| formula | space group | system | functional | remark | result |
|---|---|---|---|---|---|
| Zn2Fe3Ge (zinc iron germanide) | R-3m, no. 166 | spins up-up-down | DFT-PBEsol | - | electronic DOS in a window of about ±0.2 eV centered on the Fermi energy 1.290 states/eV per atom; spin polarization near E_F -24.68 %; maximum spin magnetic moment on a single atom 1.656 μB; energy difference E − E(ferromagnetic start) 205.6 meV per Fe atom |
| PtSiGe | I-4, no. 82 | - | DFT-r2SCAN | - | volume per atom 17.0 Å³ per atom |
| C6Cl2N2S4 | P21/c, no. 14 | - | HSE06+D3(BJ) | - | calculated minimum direct energy gap 1.404 eV; reciprocal of the direction-averaged inverse hole effective mass 3.207 m_e |
| TiVCr2N4 (titanium vanadium chromium nitride) | Pmmm, no. 47 | at 6 GPa | DFT-HSE06 | doubtful | maximum spin magnetic moment on a single atom 2.706 μB |
| Zr4Ir2Co intermetallic | R-3m, no. 166 | - | DFT-PBEsol | - | volume per atom 18.7 Å³ per atom |
| Mg2SrP2O8 | P-3, no. 147 | - | DFT-r2SCAN | - | volume per atom 14.3 Å³ per atom |
| MnRh2Si | Fm-3m | - | DFT-PBEsol | - | magnetization M 1.15 μ_B/atom |
| Pb3Mg2S4Se | Imm2, no. 44 | - | DFT-HSE06 | - | formation energy -0.76 eV atom⁻¹ |